Computed values

monoclinic ZrO₂ (P2₁/c), N(O), threefold O site, charge -1, no free-carrier scattering, 1e20 defects/cm³, averaged over directions by r2SCAN + T-matrix and Boltzmann transport (remark: this method missed its lab check on dopants that give free carriers; the host's anharmonic force constants fit less well than usual) => κ_lat at 300 K with the defects modeled as pure mass disorder 10.8 W/m-K
bixbyite In₂O₃, Fe(In), S6-symmetric In site, charge +2, 3 unpaired electrons, no free-carrier scattering, 1e20 defects/cm³ by PBEsol (partly with r2SCAN force constants) + T-matrix and Boltzmann transport (remark: the same calculation in r2SCAN missed its lab check on dopants that give free carriers; the defect's scattering is probably a little low; leaves out scattering by the defect's spin or reorientation; the change in the bonds probably reaches beyond the atoms calculated) => LTC at 300 K with the defect modelled solely by changes in interatomic force constants 11.4 W/m-K
diamond (C), Ni(C), charge -1, 3 unpaired electrons, no free-carrier scattering by PBEsol (partly with r2SCAN force constants) + T-matrix and Boltzmann transport (remark: the same calculation in r2SCAN missed its lab check on dopants that give free carriers; leaves out scattering by the defect's spin or reorientation; rough, as it's largely extrapolated to long waves; from a small supercell, whose images affect the defect strongly) => kL (300 K, defect conc. 1e21 cm⁻³) 185 W/m-K
rutile SnO2 (P42/mnm), Li on Sn's site, charge -3, no free-carrier scattering, 1e20 defects/cm³ by PBEsol (partly with r2SCAN force constants) + T-matrix and Boltzmann transport (remark: the same calculation in r2SCAN missed its lab check on dopants that give free carriers; the defect's scattering is probably a little low) => κL (⊥ c, 300 K) 22.5 W/m-K, lattice contribution to the thermal conductivity in the c direction at 300 K 30.2 W/m-K
2H-AlN, S(N), charge +1, no free-carrier scattering, 1e20 defects/cm³, averaged over directions by PBEsol (partly with r2SCAN force constants) + T-matrix and Boltzmann transport (remark: the same calculation in r2SCAN missed its lab check on dopants that give free carriers; the defect's scattering is probably a little low) => lattice thermal conductivity at 300 K with a boundary scattering length of 20 nm 28.1 W/m-K, lattice thermal conductivity at 300 K with a boundary scattering length of 100 nm 59.4 W/m-K, lattice thermal conductivity at 300 K with a boundary scattering length of 1000 nm 107 W/m-K
4H-SiC (P6₃mc), B(C), 4H polytype, quasi-cubic (k) C site, charge -1, no free-carrier scattering, averaged over directions by PBEsol (partly with r2SCAN force constants) + T-matrix and Boltzmann transport (remark: the same calculation in r2SCAN missed its lab check on dopants that give free carriers; the defect's scattering is probably a little low; the change in the bonds probably reaches beyond the atoms calculated) => κ_lat(300 K) at a defect concentration of 1×10¹⁷ cm⁻³ 425 W/m-K, phononic thermal conductivity at 300 K with 1 × 10¹⁸ defects per cubic centimeter 425 W/m-K, 300 K lattice thermal conductivity at a defect density of 1E19 cm-3 421 W/m-K, κL at 300 K with 1 × 10²⁰ defects/cm³ 388 W/m-K, kL (300 K, defect conc. 1e21 cm⁻³) 269 W/m-K
zinc-blende AlP, B(Al), neutral, 1e20 defects/cm³ by PBEsol (partly with r2SCAN force constants) + T-matrix and Boltzmann transport (remark: the same calculation in r2SCAN missed its lab check) => lattice thermal conductivity at 300 K with a boundary scattering length of 20 nm 9.69 W/m-K, lattice thermal conductivity at 300 K with a boundary scattering length of 100 nm 20.0 W/m-K, lattice thermal conductivity at 300 K with a boundary scattering length of 1000 nm 38.2 W/m-K
3C-GaP, phosphorus vacancies, charge +1, no free-carrier scattering by PBEsol (partly with r2SCAN force constants) + T-matrix and Boltzmann transport (remark: the same calculation in r2SCAN missed its lab check on dopants that give free carriers; the defect's scattering is probably a little low; rough, as it's largely extrapolated to long waves; a lower structure may have been missed; this charge state may not be the stable one; rough, as an atom is too loosely held to be harmonic) => kL (300 K, defect conc. 1e21 cm⁻³) 5.44 W/m-K